Relaxed structures from a DFT study of N on O's site next to Sr on Hf's site in HfZrO4 (Pc); polar orthorhombic phase, Hf and Zr in alternate (001) planes, on the O site with 2 Hf at 2.12 to 2.24 Å and 2 Zr at 2.15 to 2.26 Å

They can include metastable forms, forms that only their symmetry keeps from distorting, and reference structures, such as a clean host or a free molecule. Many lattices were held, and may come from another functional. Learned potentials proposed many of the starting structures, and made any amorphous part.

A supercell with the defect (23 Hf, 1 N, 95 O, 1 Sr and 24 Zr atoms, charge -1), relaxed in r2SCAN:
144
Lattice="-5.2731 -10.1022 5.0861 -5.25 5.0511 -10.1482 5.2808 -5.0511 -10.1641" pbc="T T T"
Zr 0.111 -1.278 -17.579
O -1.372 -4.837 -16.501
O -1.328 0.234 -16.409
O -0.712 -2.22 -15.863
Hf -2.429 -6.22 -15.259
Hf 0.21 -3.917 -15.232
Hf -2.412 -1.146 -15.211
O -3.839 -5.267 -13.984
O -1.194 -4.844 -13.968
O -3.812 -0.185 -13.964
O -1.178 0.199 -13.925
O -1.916 -7.223 -13.458
O -4.569 -2.913 -13.398
O 0.7 -2.891 -13.439
O -1.944 -2.152 -13.383
O -4.485 -7.935 -13.005
Zr -0.166 -6.25 -12.72
Zr -2.778 -3.877 -12.696
Zr 2.484 -3.858 -12.721
Zr -0.13 -1.181 -12.687
Zr -2.763 1.192 -12.665
Zr -2.728 -8.904 -12.622
Zr -5.41 -6.236 -12.637
O 3.735 -4.984 -11.512
O -1.349 -9.928 -11.393
O -4.013 -5.247 -11.396
O 1.177 -5.238 -11.449
O -1.401 -4.861 -11.416
O -4.018 -0.21 -11.421
O -1.383 0.191 -11.398
O -3.958 -10.247 -11.282
O -0.702 -7.251 -10.882
O -3.341 -2.872 -10.853
O 1.911 -2.867 -10.894
O -5.967 -2.199 -10.855
O -0.712 -2.184 -10.861
O -5.966 -7.183 -10.773
O -3.326 2.145 -10.81
O -3.261 -7.943 -10.669
Hf 2.7 -6.245 -10.307
Hf 0.188 -8.96 -10.172
Hf 0.173 -3.871 -10.166
Hf -2.444 -1.181 -10.163
Hf -5.082 1.163 -10.181
Hf -2.426 -11.268 -10.138
Hf -5.072 -8.88 -10.109
Hf -2.434 -6.205 -10.127
Hf -5.082 -3.881 -10.136
O -1.199 -9.895 -8.884
O -3.841 -5.244 -8.877
O 1.354 -5.247 -8.944
O -6.476 -4.847 -8.872
O -1.222 -4.833 -8.888
O -3.847 -0.228 -8.901
O -1.193 0.173 -8.899
O -6.501 0.272 -8.878
O -3.831 -10.306 -8.833
N 3.871 -5.514 -8.696
O -1.935 -12.287 -8.397
O 0.753 -7.896 -8.372
O -7.17 -2.148 -8.351
O -4.593 -7.933 -8.264
O -7.216 -7.201 -8.304
O -1.911 -7.18 -8.289
O -4.566 -2.889 -8.324
O 0.716 -2.894 -8.34
O -1.93 -2.162 -8.336
O -4.588 2.102 -8.348
O 3.327 -6.867 -8.24
Zr -0.156 -11.289 -7.622
Zr -2.791 -8.897 -7.615
Zr 2.446 -8.9 -7.593
Zr -5.426 -6.207 -7.59
Zr -0.152 -6.209 -7.619
Zr -8.075 -3.859 -7.571
Zr -2.783 -3.86 -7.608
Zr 2.472 -3.939 -7.606
Zr -5.42 -1.171 -7.624
Zr -0.132 -1.191 -7.626
Zr -2.765 1.149 -7.646
O 1.253 -10.203 -6.385
O -9.177 -5.382 -6.371
O -4.026 -10.288 -6.309
O -1.407 -9.775 -6.328
O -4.013 -5.239 -6.326
O 1.252 -5.242 -6.336
O -6.622 -4.817 -6.305
O -1.378 -4.84 -6.335
O -4.007 -0.189 -6.341
O -1.395 0.191 -6.346
O -0.802 -12.108 -5.933
O -8.558 -2.755 -5.897
O -3.414 2.266 -5.883
O -3.354 -7.896 -5.766
O 1.918 -7.884 -5.788
O -5.988 -7.234 -5.776
O -0.681 -7.2 -5.761
O -3.329 -2.865 -5.782
O 1.933 -2.858 -5.794
O -0.697 -2.189 -5.793
O -5.923 -2.145 -5.766
Hf -2.443 -11.255 -5.109
Hf -5.086 -8.918 -5.072
Hf 0.16 -8.921 -5.074
Hf -7.72 -6.202 -5.059
Hf -2.436 -6.22 -5.084
Hf -5.075 -3.87 -5.072
Hf 0.196 -3.867 -5.069
Hf -2.431 -1.181 -5.082
Sr 0.034 -13.998 -4.917
O -3.837 -10.314 -3.789
O -1.228 -9.948 -3.81
O -3.814 -5.247 -3.814
O -6.427 -4.873 -3.795
O -1.187 -4.87 -3.816
O -3.834 -0.197 -3.826
O -1.199 0.19 -3.831
O -8.969 -5.327 -3.624
O -1.836 -12.454 -3.378
O -4.562 -7.953 -3.262
O -7.17 -7.271 -3.258
O -1.931 -7.229 -3.272
O 0.696 -2.887 -3.258
O -1.939 -2.193 -3.296
O -4.564 -2.893 -3.249
Zr -2.768 -3.89 -2.555
Zr -2.788 -8.925 -2.541
Zr -5.415 -6.255 -2.539
Zr -0.15 -6.246 -2.542
Zr -0.144 -1.173 -2.515
O -4.034 -10.299 -1.255
O -4.038 -5.279 -1.256
O -1.406 -4.904 -1.268
O -1.414 -9.911 -1.248
O -0.781 -2.261 -0.753
O -3.355 -7.909 -0.728
O -6.005 -7.256 -0.714
O -3.369 -2.941 -0.728
Hf -2.475 -11.262 0.031
Hf -5.089 -8.934 -0.006
Hf -2.464 -6.232 0.005
O -3.867 -10.272 1.253
O -3.829 -5.206 1.263
O -4.569 -7.908 1.766
